First-principles data

GGA-PBEsol gives Fe2AsI (P-6m2, hexagonal) an E_form of 0.14 eV per atom.
GGA-PBEsol gives L12 NbRu3 ((001) plane strained biaxially by -2.4%) a DOS near E_F (about ±0.2 eV) of 1.086 states/eV per atom, a mean Fermi velocity ⟨v_F⟩ of 4.855 10⁵ m/s, a ΔE vs. the undeformed cell of 22.07 meV atom⁻¹ and an average in-plane stress (tensile positive) of -10.42 GPa.
GGA-PBEsol gives Sn3C2Ge (P3m1, trigonal) (pressure: 2 GPa) a DOS near E_F (about ±0.2 eV) of 0.241 states/eV per atom.
MACE-MPA-0 (machine-learned potential) predicts that TiTaCN (P4/mmm) has a lowest optical phonon frequency at Γ (imaginary shown as negative) of 142.3 cm^-1.
GGA-PBE predicts that Pb5HgS6 (P-6m2, hexagonal) (remark: doubtful: the gap is so narrow that the bands may be inverted) has an effective mass of electrons of 0.31 m_0.
PET-OMat-S (machine-learned potential) predicts that carrollite (CuCo2S4) ((001) plane strained biaxially by +1.6%) has a ΔE vs. the undeformed cell of 3.333 meV atom⁻¹ and an average in-plane stress (tensile positive) of 2.273 GPa.
DFT-LDA predicts that CSi5 (P3m1, trigonal) has a DOS near E_F (about ±0.2 eV) of 0.113 states/eV per atom.
RPBE predicts that SiC (P3m1) (remark: doubtful: it includes the strain energy of another functional's geometry) has a ΔE (vs. P63mc phase) of 1.07 meV atom⁻¹.
PET-OMAD-S+D3(BJ) (machine-learned potential) predicts that ZnZrCSe (P3m1, trigonal) has a lowest optical phonon frequency at Γ (imaginary shown as negative) of -94.24 cm^-1.
r2SCAN+rVV10 predicts that HfFe6Ge6 (P6/mmm, hexagonal) (non-spin-polarized) (remark: doubtful) has a DOS near E_F (about ±0.4 eV) of 1.292 states/eV per atom.
GGA-PBEsol predicts that Pb5CdTe6 (C2/m) (-2% uniaxial strain along [100]) has a theoretical band gap E_g of 0.25 eV.
GGA-PBE gives Ge2N2O (Cmc2_1, orthorhombic) (+1.6% biaxial strain parallel to (001), zero out-of-plane strain) a ΔE vs. the undeformed cell of 4.659 meV atom⁻¹ and an average in-plane stress (tensile positive) of 3.295 GPa.